Calculated properties

Within r2SCAN+U+rVV10 and HSE06, MnS₂O₆F₂ (space group P3̄) is found to have a static dielectric constant κ of 4.
Within r2SCAN meta-GGA, olivine-type NaHoGeO₄ is found to have a static dielectric constant κ of 8.
RhBr₃ (space group C2/m) was studied in r2SCAN and r2SCAN+rVV10, where its static dielectric constant κ equals 7.
GdB₃O₆ (space group C2/c) was studied in r2SCAN and HSE06, where its static dielectric constant κ equals 9.
Measurements on HfS2 (CdI2 type, P-3m1) find a static permittivity of 20.5 (in the basal plane, 298 K, from oscillator fit to reflectance, infrared reflectance). Within r2SCAN meta-GGA, HfS₂ (space group Fd3̄m) is found to have a static dielectric constant κ of 34.
Within r2SCAN+U and HSE06, Co₂V₂O₅(SeO₃)₂ (space group P2₁/m) is found to have a static dielectric constant κ of 9.
Bi2MoO6 (space group Pca21) was studied in r2SCAN meta-GGA, where its static dielectric constant κ equals 40.
Within r2SCAN meta-GGA, La5InS8 (space group I-4) is found to have a static dielectric constant κ of 29.